Computed values

crystal  symmetry  theory  result
Ca$_2$CrTiO$_6$  P2$_1$/c  r2SCAN  D$_{calc}$ 4.25 g/cm3; energy of cohesion 6.00 eV/atom
H$_5$BNCl  Cmc2$_1$  r2SCAN+rVV10  formation energy -0.54 eV/atom
NdZr$_2$Mn$_6$Si$_6$  I4/mmm  r2SCAN  formation energy -0.58 eV/atom
SrZrAs$_2$  R$\bar{3}$m  HSE06  volume per atom 24.8 Å³ per atom